First-principles data

compound; theory; remark; result
ZrSi on amorphous ZrO2; DFT-r2SCAN; a learned potential made the glass; "separated-electrode WF 3.456 eV; ideal work of separation with unrelaxed surfaces 2.576 J m⁻²"
film of ZnGeO3 (0001) on rhombohedral Ga2O3 (0001); r²SCAN+rVV10 with HSE06 band edges; -; "valence band offset ΔE_v (positive if lower in Ga2O3) -0.37 eV; conduction band offset ΔE_c (positive if lower in Ga2O3) -0.54 eV"
a-Si0.7Nd0.3O1.85/4H-SiC gate stack; r²SCAN with hybrid band edges; "a learned potential made the glass; this method failed a lab check: barrier for electrons; 4f levels left out"; conduction band offset (barrier for electrons) 2.37 eV
monolayer phosphorene on Ag(100); r²SCAN+rVV10; -; "work of separation without relaxation 0.945 J m⁻²; equilibrium interlayer distance d_eq 2.569 Å; WF of the contact 4.299 eV; vacuum level change (sheet-covered minus bare surface) 0.186 eV"
crystalline OsTc deposited on a-HfO2, with 7 interfacial O atoms per nm²; DFT-r2SCAN; a learned potential made the glass; "separated-electrode WF 5.945 eV; ideal work of separation with unrelaxed surfaces 1.465 J m⁻²"
R-3m RbLuS2(0001) on R-3m BaSiF6(11-20); r²SCAN+rVV10 with HSE06 band edges; -; "valence band offset ΔE_v (positive if lower in BaSiF6) 8.19 eV; conduction band offset ΔE_c (positive if lower in BaSiF6) 1.10 eV"
CdZnTe2 (100) [zincblende (110)] with an InGaSb2 (100) [zincblende (110)] overlayer; r²SCAN+rVV10; -; "work of separation 0.98 J m⁻²; minimum atom–atom separation across the interface 2.61 Å; potential energy step across the interfacial dipole layer -0.06 eV"
NiSi2/InAlAs2 (110); DFT-r2SCAN; -; interfacial energy 1.02 J m⁻²
CoAl (110)/NaCl (001) interface; r²SCAN+rVV10; -; interlayer distance at the interface 2.62 Å
RuSi (100) with a MgTa2O6 (100) overlayer; r²SCAN+rVV10; -; "work of separation 1.15 J m⁻²; closest atomic contact across the interface 1.77 Å; dipole potential step across the interface 0.75 eV"
I4/mcm Zr2Si(001) on P4/nmm NdOBr(001); r²SCAN+rVV10 with HSE06 band edges; "this method failed a lab check: a barrier's change between two metals on one substrate; 4f levels left out"; "electron injection barrier 1.07 eV; hole injection barrier 4.43 eV"
ZrB2/Ge (110); DFT-r2SCAN; -; interfacial energy 1.48 J m⁻²
Zn0.125Cd0.625Mg0.25Te/InxAl1−xSb (x = 0.875) interface, (110) orientation, at the in-plane lattice constant of InSb; HSE06+SOC; -; "valence band offset ΔE_v (positive if lower in In0.875Al0.125Sb) -0.845 eV; computed bandgap of Zn0.125Cd0.625Mg0.25Te 1.594 eV; computed bandgap of In0.875Al0.125Sb 0.216 eV"
Sn(100) on YF3(001) (β-YF3 structure); r²SCAN+rVV10; this method failed a lab check: a work of adhesion's change between two substrates; "work of separation 0.43 J m⁻²; work of adhesion (lesser of the work of separation and twice the metal surface energy) 0.43 J m⁻²; contact angle (CA) 106 °"
PdAs2 (100) on a NdSF (001) substrate; r²SCAN+rVV10 with HSE06 band edges; "this method failed a lab check: a barrier's change between two metals on one substrate; 4f levels left out"; "electron injection barrier 0.01 eV; hole injection barrier 2.04 eV"
Pm-3m SrMg(100) on Fm-3m Pt(100); r²SCAN+rVV10; -; "work of separation 4.28 J m⁻²; closest atomic contact across the interface 2.55 Å; interfacial contact potential -2.44 eV"
AgNbO3/Ba0.5Ca0.5TiO3 on AgNbO3(001); a dielectric-dependent hybrid+SOC; -; "valence band offset ΔE_v (positive if lower in Ba0.5Ca0.5TiO3) 0.545 eV; computed bandgap of AgNbO3 2.263 eV; computed bandgap of Ba0.5Ca0.5TiO3 3.378 eV"
film of TeO2 (110) on SrMg2As2 (0001); r²SCAN+rVV10 with HSE06 band edges; -; "valence band offset ΔE_v (positive if lower in SrMg2As2) -2.05 eV; conduction band offset ΔE_c (positive if lower in SrMg2As2) 0.22 eV"
cubic CdS (100) with an YSe (100) overlayer; r²SCAN+rVV10; -; "closest atomic contact across the interface 2.83 Å; dipole potential step across the interface -0.98 eV"
RhPb/AlGaAs2 (110); r²SCAN with HSE06 band edges; this method failed its lab check; "electron injection barrier 0.96 eV; hole injection barrier 0.78 eV"
Ni2Ga3/ZnSe (001); r²SCAN with HSE06 band edges; this method failed its lab check; "electron injection barrier 0.85 eV; hole injection barrier 1.44 eV"
WP2/GaN (0001); r²SCAN with HSE06 band edges; this method failed its lab check; "electron injection barrier 0.87 eV; hole injection barrier 2.29 eV"
Ni5Ga3 on AlGaN2(000-1); r²SCAN with HSE06 band edges; this method failed its lab check; "electron injection barrier 2.07 eV; hole injection barrier 2.12 eV"
Pnna GeAsSe(001) on P21 HfZrO4(001) [ferroelectric hafnia (100)]; r²SCAN+rVV10 with HSE06 band edges; -; "valence band offset ΔE_v (positive if lower in HfZrO4) 1.86 eV; conduction band offset ΔE_c (positive if lower in HfZrO4) -1.58 eV"
Ir2Si/Si (111), with S segregation; DFT-r2SCAN; -; interfacial energy -0.20 J m⁻²
PtSe2 on SnS; r²SCAN+rVV10 with HSE06 band edges; -; conduction band offset ΔE_c (positive if lower in SnS) -0.894 eV
YAs/ZnSe (001); r²SCAN with HSE06 band edges; "this method failed a lab check: a barrier's change between two contacts on one III–V crystal; this method failed a lab check: a barrier's change between two nitrides or other such compounds on Si or Ge"; "electron injection barrier 0.99 eV; hole injection barrier 1.30 eV"
InNbO4 (11-1) with a ZnWO4 (111) overlayer; r²SCAN+rVV10; -; "work of separation 1.06 J m⁻²; closest atomic contact across the interface 2.07 Å; dipole potential step across the interface 0.45 eV"
In0.6875Al0.0625Ga0.25P/In0.375Al0.125Ga0.5As0.9375Sb0.0625 interface, (110) orientation, at the in-plane lattice constant of GaAs; HSE06+SOC; -; "conduction band offset ΔE_c (positive if lower in In0.6875Al0.0625Ga0.25P) -0.213 eV; valence band offset ΔE_v (positive if lower in In0.375Al0.125Ga0.5As0.9375Sb0.0625) -0.637 eV; computed bandgap of In0.6875Al0.0625Ga0.25P 1.797 eV; computed bandgap of In0.375Al0.125Ga0.5As0.9375Sb0.0625 0.946 eV"
RhSn2 on AlN(000-1); r²SCAN with HSE06 band edges; this method failed its lab check; "electron injection barrier 3.22 eV; hole injection barrier 2.39 eV"
crystalline VN deposited on a-HfSiO4; DFT-r2SCAN; a learned potential made the glass; "separated-electrode WF 3.431 eV; ideal work of separation with unrelaxed surfaces 1.027 J m⁻²"
SnO2 (110) with a TiIr3 (110) overlayer; r²SCAN+rVV10; -; "closest atomic contact across the interface 1.89 Å; dipole potential step across the interface -1.76 eV"